{"compound": "YZnSi", "space_group": "P-6m2", "method": "DFT (r2SCAN)", "CIELAB lightness": 74, "CIELAB red-green coordinate a*": -2, "CIELAB yellow-blue coordinate b*": 7, "C* value in CIELAB color space": 7}
{"compound": "Pt2PdSr", "space_group": "R-3m, #166", "method": "DFT (r2SCAN)", "CIELAB lightness": 83, "CIELAB red-green coordinate a*": 0.00, "CIELAB yellow-blue coordinate b*": 6, "C* value in CIELAB color space": 6}
{"compound": "PbPd2O4", "space_group": "I41/a", "method": "DFT (r2SCAN)", "CIELAB lightness": 72, "CIELAB red-green coordinate a*": -7, "CIELAB yellow-blue coordinate b*": 17, "C* value in CIELAB color space": 18}
{"compound": "CuPd3Hf8", "space_group": "P4/mmm, #123", "method": "DFT (r2SCAN)", "CIELAB lightness": 79, "CIELAB red-green coordinate a*": 3, "CIELAB yellow-blue coordinate b*": 1, "C* value in CIELAB color space": 3}
{"compound": "PtNi2", "space_group": "Cmcm, #63", "method": "DFT (r2SCAN)", "CIELAB lightness": 87, "CIELAB red-green coordinate a*": 1, "CIELAB yellow-blue coordinate b*": 1, "C* value in CIELAB color space": 1}
{"compound": "Ti2Co3Ni3", "space_group": "Pmmm", "method": "DFT (r2SCAN)", "CIELAB lightness": 86, "CIELAB red-green coordinate a*": -1, "CIELAB yellow-blue coordinate b*": 4, "C* value in CIELAB color space": 4}
{"compound": "ZnIrY", "space_group": "Cmcm, #63", "method": "DFT (r2SCAN)", "CIELAB lightness": 75, "CIELAB red-green coordinate a*": 3, "CIELAB yellow-blue coordinate b*": 5, "C* value in CIELAB color space": 6}
{"compound": "PtRhBa2Ge", "space_group": "P4/nmm, #129", "method": "DFT (r2SCAN)", "CIELAB lightness": 65, "CIELAB red-green coordinate a*": 4, "CIELAB yellow-blue coordinate b*": -4, "C* value in CIELAB color space": 6}
{"compound": "ScTiGe", "space_group": "I4/mmm", "method": "DFT (r2SCAN)", "CIELAB lightness": 75, "CIELAB red-green coordinate a*": -3, "CIELAB yellow-blue coordinate b*": 1, "C* value in CIELAB color space": 3}
{"compound": "Ga4InMg3", "space_group": "Pmma, #51", "method": "DFT (r2SCAN)", "CIELAB lightness": 94, "CIELAB red-green coordinate a*": 0.00, "CIELAB yellow-blue coordinate b*": 0.00, "C* value in CIELAB color space": 0.00}
{"compound": "AlAg2Sr", "space_group": "Pnma, #62", "method": "DFT (r2SCAN)", "CIELAB lightness": 84, "CIELAB red-green coordinate a*": -3, "CIELAB yellow-blue coordinate b*": 0.00, "C* value in CIELAB color space": 3}
{"compound": "Ca3PdGa3Sn2", "space_group": "P-62m", "method": "DFT (r2SCAN)", "CIELAB lightness": 82, "CIELAB red-green coordinate a*": -4, "CIELAB yellow-blue coordinate b*": 8, "C* value in CIELAB color space": 8}
{"compound": "NbSb2", "space_group": "C2/m, #12", "method": "DFT (r2SCAN)", "CIELAB lightness": 76, "CIELAB red-green coordinate a*": 0.00, "CIELAB yellow-blue coordinate b*": -2, "C* value in CIELAB color space": 2}
{"compound": "Sr3Mg7Ge4", "space_group": "C2/m", "method": "DFT (r2SCAN)", "CIELAB lightness": 77, "CIELAB red-green coordinate a*": 1, "CIELAB yellow-blue coordinate b*": -2, "C* value in CIELAB color space": 2}
{"compound": "NaEuS2", "space_group": "R-3m", "method": "DFT (r2SCAN)", "CIELAB lightness": 40, "CIELAB red-green coordinate a*": 5, "CIELAB yellow-blue coordinate b*": -5, "C* value in CIELAB color space": 7}
{"compound": "BiZn", "space_group": "P63/mmc, #194", "method": "r2SCAN+rVV10", "CIELAB lightness": 87, "CIELAB red-green coordinate a*": 1, "CIELAB yellow-blue coordinate b*": -6, "C* value in CIELAB color space": 6}
{"compound": "HfGeS", "space_group": "I4/mmm, #139", "method": "DFT (r2SCAN)", "CIELAB lightness": 69, "CIELAB red-green coordinate a*": -2, "CIELAB yellow-blue coordinate b*": -8, "C* value in CIELAB color space": 8}
{"compound": "Mg2In2Bi3", "space_group": "P-1", "method": "r2SCAN+rVV10", "CIELAB lightness": 84, "CIELAB red-green coordinate a*": -1, "CIELAB yellow-blue coordinate b*": 2, "C* value in CIELAB color space": 2}
{"compound": "Bi2La3Te", "space_group": "Immm, #71", "method": "r2SCAN+rVV10", "CIELAB lightness": 66, "CIELAB red-green coordinate a*": 0.00, "CIELAB yellow-blue coordinate b*": -1, "C* value in CIELAB color space": 1}
{"compound": "Sc5Ir4Pt", "space_group": "P4/mmm", "method": "DFT (r2SCAN)", "CIELAB lightness": 78, "CIELAB red-green coordinate a*": 3, "CIELAB yellow-blue coordinate b*": 25, "C* value in CIELAB color space": 25}
{"compound": "Ho5Si3B", "space_group": "P63/mcm, #193", "method": "DFT (r2SCAN)", "CIELAB lightness": 73, "CIELAB red-green coordinate a*": 0.00, "CIELAB yellow-blue coordinate b*": 1, "C* value in CIELAB color space": 1}
{"compound": "GaZn4Mg5", "space_group": "P4/mmm, #123", "method": "DFT (r2SCAN)", "CIELAB lightness": 91, "CIELAB red-green coordinate a*": 10, "CIELAB yellow-blue coordinate b*": 2, "C* value in CIELAB color space": 10}
{"compound": "Al3MgLa5", "space_group": "P63/mcm, #193", "method": "DFT (r2SCAN)", "CIELAB lightness": 83, "CIELAB red-green coordinate a*": -1, "CIELAB yellow-blue coordinate b*": 0.00, "C* value in CIELAB color space": 1}
{"compound": "Sc3Zn2Al", "space_group": "P4/mmm", "method": "DFT (r2SCAN)", "CIELAB lightness": 78, "CIELAB red-green coordinate a*": 1, "CIELAB yellow-blue coordinate b*": 3, "C* value in CIELAB color space": 4}
{"compound": "Pd2AgAu", "space_group": "I4/mmm", "method": "DFT (r2SCAN)", "CIELAB lightness": 80, "CIELAB red-green coordinate a*": 0.00, "CIELAB yellow-blue coordinate b*": 6, "C* value in CIELAB color space": 6}
{"compound": "CuIrY2C", "space_group": "P4/mmm, #123", "method": "DFT (r2SCAN)", "CIELAB lightness": 72, "CIELAB red-green coordinate a*": 0.00, "CIELAB yellow-blue coordinate b*": -3, "C* value in CIELAB color space": 3}
{"compound": "AlInZr", "space_group": "I41/amd, #141", "method": "DFT (r2SCAN)", "CIELAB lightness": 77, "CIELAB red-green coordinate a*": -2, "CIELAB yellow-blue coordinate b*": 2, "C* value in CIELAB color space": 3}
{"compound": "V6GeP", "space_group": "Pm-3", "method": "DFT (r2SCAN)", "CIELAB lightness": 82, "CIELAB red-green coordinate a*": 0.00, "CIELAB yellow-blue coordinate b*": 2, "C* value in CIELAB color space": 2}
{"compound": "AlInLa", "space_group": "P-6m2, #187", "method": "DFT (r2SCAN)", "CIELAB lightness": 73, "CIELAB red-green coordinate a*": 2, "CIELAB yellow-blue coordinate b*": -1, "C* value in CIELAB color space": 3}
{"compound": "Pd3AuB", "space_group": "C2/m", "method": "DFT (r2SCAN)", "CIELAB lightness": 80, "CIELAB red-green coordinate a*": 1, "CIELAB yellow-blue coordinate b*": 8, "C* value in CIELAB color space": 8}
{"compound": "InAg2Sr2", "space_group": "C2/c, #15", "method": "DFT (r2SCAN)", "CIELAB lightness": 85, "CIELAB red-green coordinate a*": -2, "CIELAB yellow-blue coordinate b*": 5, "C* value in CIELAB color space": 5}
{"compound": "Sn3InBa2", "space_group": "Fmmm, #69", "method": "DFT (r2SCAN)", "CIELAB lightness": 73, "CIELAB red-green coordinate a*": 2, "CIELAB yellow-blue coordinate b*": 3, "C* value in CIELAB color space": 4}